Computed values

monoclinic Tm₃NdS₆ (P2₁/m, No. 11), at 300 K by r2SCAN meta-GGA => lattice thermal conductivity 3.6 W/(m K), isotopically pure κph 3.6 W/(m K), lattice thermal conductivity κL for 100 nm grains 2.4 W/(m K), phononic thermal diffusivity 2.1 mm²/s, isochoric heat capacity Cv 1.67 MJ/(m³ K), heat-capacity-weighted mean anharmonic linewidth relative to frequency (%) 1.7
monoclinic Ga₄MnO₈ (C2/m, No. 12), at 600 K by r²SCAN+U => κ-weighted median phonon group velocity for transport along the most conductive direction 2.8 km s⁻¹, median phonon scattering time for heat-carrying modes in the direction of best heat conduction 3.8 ps